DFT results

CoMn₅ (Amm2, no. 38) | PET-OMat-S (machine-learned potential) | bulk modulus 211 GPa
PtNi2CuRu4 (P4mm) | DFT-HSE06 | volume 12.7 Å³/atom
CuMnO2 (P-1), -1% biaxial strain in the (001) plane | DFT-PBEsol | mean electron effective mass 0.83 m_e
Co₆NbTi₅ (Cmmm, no. 65) | DFT-PBEsol | spin polarisation near the Fermi level 9.88 % | largest spin moment on one atom 0.843 μB
YSb2O4Cl (P4/mmm) | DFT-PBEsol | calculated smallest direct gap 1.374 eV
NPtV₃ (Pm3̄m, no. 221) | MACE-MPA-0 (machine-learned potential) (remark: without LO-TO splitting) | highest zone-center phonon frequency 498 cm-1
KMg4As3 (P4/mmm) | PET-OMat-S (machine-learned potential) | bulk modulus 26 GPa
MnFe2Ni8 (C2/m), +1.2% uniaxial strain along [100] | MEAM (force field) | volume 11.3 Å³/atom